r2SCAN+rVV10 predicts that the perovskite phase of BaZrO$_3$ (Imma-symmetry film with -2% equibiaxial strain in the (110) plane) (remark: not checked against measurements) has a mean bond distance around Ba of 2.912 angstrom, a shortest Ba–ligand distance of 2.785 angstrom, an effective coordination number of Ba of 11.4, a largest Ba displacement magnitude u$_{max}$ from ideal positions of 0.01 angstrom, a mean bond distance around Zr of 2.085 angstrom and a shortest Zr–ligand distance of 2.066 angstrom.
r2SCAN+rVV10 predicts that Ba-substituted perovskite SrTiO$_3$ (6 Ba on Sr sites per 8 formula units) (SG Cm, 1 SQS cell, unstressed) (remark: not checked against measurements) has a mean bond distance around Ba of 2.822 angstrom, a shortest Ba–ligand distance of 2.755 angstrom, an effective coordination number of Ba of 11.9, a largest Ba displacement magnitude u$_{max}$ from ideal positions of 0.09 angstrom, a mean bond distance around Sr of 2.767 angstrom and a shortest Sr–ligand distance of 2.677 angstrom.
r2SCAN+rVV10 predicts that Ba-substituted perovskite SrTiO$_3$ (1 Ba on Sr sites per 4 formula units) ((001) film clamped to the lattice of SrMoO3, space group Pmm2) (remark: not checked against measurements; for one orientation of the dopants) has a mean bond distance around Ba of 2.806 angstrom, a shortest Ba–ligand distance of 2.741 angstrom, an effective coordination number of Ba of 11.9, a largest Ba displacement magnitude u$_{max}$ from ideal positions of 0.08 angstrom, a mean bond distance around Sr of 2.769 angstrom and a shortest Sr–ligand distance of 2.677 angstrom.
r2SCAN+rVV10 gives the 180° DW on (110) in tetragonal BaTiO$_3$ (at -1% biaxial strain perpendicular to the polar axis) a Ba mean bond length (domain interior) of 2.826 angstrom, a Ti mean bond length (domain interior) of 2.001 angstrom, an avg. Ba bond length, DW region of 2.825 angstrom, an avg. Ti bond length, DW region of 2.000 angstrom, a mean Ba bond length at the transition state for domain-wall motion of 2.824 angstrom and a mean Ti bond length at the transition state for domain-wall motion of 1.999 angstrom.
r2SCAN+rVV10 predicts that perovskite BaCeO3 (stress-free, space group Pnma) (remark: not checked against measurements) has a mean bond distance around Ba of 2.862 angstrom, a shortest Ba–ligand distance of 2.677 angstrom, an effective coordination number of Ba of 7.7, a largest Ba displacement magnitude u$_{max}$ from ideal positions of 0.15 angstrom, a mean bond distance around Ce of 2.249 angstrom and a shortest Ce–ligand distance of 2.245 angstrom.
r2SCAN+rVV10 gives Ba-substituted perovskite SrTiO$_3$ (1 Ba on Sr sites per 4 formula units) (coherent (111) film in the Pm phase at 0% in-plane strain) (remark: not checked against measurements; for one orientation of the dopants) a mean bond distance around Ba of 2.796 angstrom, a shortest Ba–ligand distance of 2.739 angstrom, an effective coordination number of Ba of 12.0, a largest Ba displacement magnitude u$_{max}$ from ideal positions of 0.05 angstrom, a mean bond distance around Sr of 2.763 angstrom and a shortest Sr–ligand distance of 2.690 angstrom.
r2SCAN+rVV10 gives Zr-substituted perovskite BaTiO$_3$ (6 Zr on Ti sites per 8 formula units) (single stress-free SQS cell, P4mm) (remark: not checked against measurements; its symmetry isn't settled) a mean bond distance around Ba of 2.933 angstrom, a shortest Ba–ligand distance of 2.874 angstrom, an effective coordination number of Ba of 11.9, a largest Ba displacement magnitude u$_{max}$ from ideal positions of 0.07 angstrom, a mean bond distance around Zr of 2.091 angstrom and a shortest Zr–ligand distance of 2.057 angstrom.
r2SCAN+rVV10 gives BaTiO$_3$ (perovskite, 8 f.u. cell, 1 Y in place of Ti, 1 F in place of O) (lowest in energy of the arrangements tried, cell shape and volume relaxed, space group P1) (remark: not checked against measurements) a mean bond distance around Ba of 2.869 angstrom, a shortest Ba–ligand distance of 2.763 angstrom, an effective coordination number of Ba of 11.8, a largest Ba displacement magnitude u$_{max}$ from ideal positions of 0.15 angstrom, a mean bond distance around Ti of 1.919 angstrom and a shortest Ti–ligand distance of 1.814 angstrom.
r2SCAN+rVV10 predicts that Zr-substituted perovskite BaTiO$_3$ (5 Zr on Ti sites per 8 formula units) (one quasi-random cell, stress-free, space group Amm2) (remark: not checked against measurements; functionals give different space groups) has a mean bond distance around Ba of 2.917 angstrom, a shortest Ba–ligand distance of 2.828 angstrom, an effective coordination number of Ba of 11.9, a largest Ba displacement magnitude u$_{max}$ from ideal positions of 0.09 angstrom, a mean bond distance around Ti of 1.942 angstrom and a shortest Ti–ligand distance of 1.832 angstrom.
r2SCAN+rVV10 predicts that perovskite SrZrO3 with 6 Ba for Sr in 8 formula units (one quasi-random cell, stress-free, space group P21/m) (remark: not checked against measurements; its symmetry isn't settled) has a mean bond distance around Ba of 2.917 angstrom, a shortest Ba–ligand distance of 2.754 angstrom, an effective coordination number of Ba of 11.0, a largest Ba displacement magnitude u$_{max}$ from ideal positions of 0.03 angstrom, a mean bond distance around Sr of 2.850 angstrom and a shortest Sr–ligand distance of 2.681 angstrom.
r2SCAN+rVV10 gives Sn-substituted perovskite BaTiO$_3$ (6 Sn on Ti sites per 8 formula units) (single stress-free SQS cell, P4mm) (remark: not checked against measurements) a mean bond distance around Ba of 2.894 angstrom, a shortest Ba–ligand distance of 2.856 angstrom, an effective coordination number of Ba of 12.0, a largest Ba displacement magnitude u$_{max}$ from ideal positions of 0.04 angstrom, a mean bond distance around Sn of 2.058 angstrom and a shortest Sn–ligand distance of 2.034 angstrom.
r2SCAN+rVV10 predicts that Sn-substituted perovskite BaTiO$_3$ (3 Sn on Ti sites per 8 formula units) (SG Cm, 1 SQS cell, unstressed) (remark: not checked against measurements) has a mean bond distance around Ba of 2.863 angstrom, a shortest Ba–ligand distance of 2.787 angstrom, an effective coordination number of Ba of 11.9, a largest Ba displacement magnitude u$_{max}$ from ideal positions of 0.09 angstrom, a mean bond distance around Sn of 2.058 angstrom and a shortest Sn–ligand distance of 2.024 angstrom.
r2SCAN+rVV10 gives Ba-substituted perovskite SrTiO$_3$ (1 Ba on Sr sites per 4 formula units) ((001) film clamped to the lattice of SrVO3, space group Cmm2) (remark: not checked against measurements; for one orientation of the dopants) a mean bond distance around Ba of 2.763 angstrom, a shortest Ba–ligand distance of 2.683 angstrom, an effective coordination number of Ba of 11.5, a largest Ba displacement magnitude u$_{max}$ from ideal positions of 0.10 angstrom, a mean bond distance around Sr of 2.724 angstrom and a shortest Sr–ligand distance of 2.577 angstrom.
r2SCAN+rVV10 predicts that defective BaTiO$_3$ (perovskite, 8 f.u. cell, 1 Ti vacancy + 2 O vacancies) (minimum-energy configuration among those examined, no residual stress, sp. gr. Cm) (remark: not checked against measurements) has a mean bond distance around Ba of 2.825 angstrom, a shortest Ba–ligand distance of 2.656 angstrom, an effective coordination number of Ba of 10.8, a largest Ba displacement magnitude u$_{max}$ from ideal positions of 0.17 angstrom, a mean bond distance around Ti of 1.933 angstrom and a shortest Ti–ligand distance of 1.710 angstrom.
r2SCAN+rVV10 predicts that Ba-substituted perovskite SrTiO$_3$ (3 Ba on Sr sites per 4 formula units) (lowest arrangement found, (110) film at +2% biaxial strain, space group Pm) (remark: not checked against measurements; for one orientation of the dopants) has a mean bond distance around Ba of 2.843 angstrom, a shortest Ba–ligand distance of 2.753 angstrom, an effective coordination number of Ba of 11.8, a largest Ba displacement magnitude u$_{max}$ from ideal positions of 0.12 angstrom, a mean bond distance around Sr of 2.799 angstrom and a shortest Sr–ligand distance of 2.670 angstrom.
r2SCAN+rVV10 gives perovskite BaTiO3 with 5 Hf for Ti in 8 formula units (one quasi-random cell, stress-free, space group Amm2) (remark: not checked against measurements) a mean bond distance around Ba of 2.904 angstrom, a shortest Ba–ligand distance of 2.830 angstrom, an effective coordination number of Ba of 11.9, a largest Ba displacement magnitude u$_{max}$ from ideal positions of 0.08 angstrom, a mean bond distance around Ti of 1.947 angstrom and a shortest Ti–ligand distance of 1.835 angstrom.
r2SCAN+rVV10 gives the perovskite phase of BaSnO$_3$ ((001) film at 0% biaxial strain, space group Pm-3m) (remark: not checked against measurements) a mean bond distance around Ba of 2.914 angstrom, a shortest Ba–ligand distance of 2.914 angstrom, an effective coordination number of Ba of 12.0, a largest Ba displacement magnitude u$_{max}$ from ideal positions of 0.00 angstrom, a mean bond distance around Sn of 2.060 angstrom and a shortest Sn–ligand distance of 2.060 angstrom.
r2SCAN+rVV10 predicts that perovskite BaTiO3 with 5 Ca for Ba in 8 formula units (one quasi-random cell, stress-free, space group Pmm2) (remark: not checked against measurements) has a mean bond distance around Ba of 2.789 angstrom, a shortest Ba–ligand distance of 2.626 angstrom, an effective coordination number of Ba of 11.1, a largest Ba displacement magnitude u$_{max}$ from ideal positions of 0.12 angstrom, a mean bond distance around Ca of 2.549 angstrom and a shortest Ca–ligand distance of 2.375 angstrom.
r2SCAN+rVV10 gives RP-structured Ba$_2$ZrO$_4$ (space group I4/mmm, zero stress) (remark: not checked against measurements; functionals give different space groups) a mean bond distance around Ba of 2.865 angstrom, a shortest Ba–ligand distance of 2.619 angstrom, an effective coordination number of Ba of 8.6, a largest Ba displacement magnitude u$_{max}$ from ideal positions of 0.07 angstrom, a mean bond distance around Zr of 2.099 angstrom and a shortest Zr–ligand distance of 2.091 angstrom.
r2SCAN+rVV10 predicts that a SrTiO$_3$/BaTiO$_3$ superlattice (perovskite structure, (110) orientation) (stress-free Pm phase, 1/3 periodicity in cation planes) (remark: not checked against measurements) has a mean bond distance around Ba of 2.820 angstrom, a shortest Ba–ligand distance of 2.755 angstrom, an effective coordination number of Ba of 11.9, a largest Ba displacement magnitude u$_{max}$ from ideal positions of 0.09 angstrom, a mean bond distance around Sr of 2.773 angstrom and a shortest Sr–ligand distance of 2.691 angstrom.
r2SCAN+rVV10 gives Zr-substituted perovskite BaTiO$_3$ (1 Zr on Ti sites per 8 formula units) (space group R3m, zero stress) (remark: not checked against measurements) a mean bond distance around Ba of 2.848 angstrom, a shortest Ba–ligand distance of 2.764 angstrom, an effective coordination number of Ba of 11.9, a largest Ba displacement magnitude u$_{max}$ from ideal positions of 0.12 angstrom, a mean bond distance around Ti of 1.944 angstrom and a shortest Ti–ligand distance of 1.858 angstrom.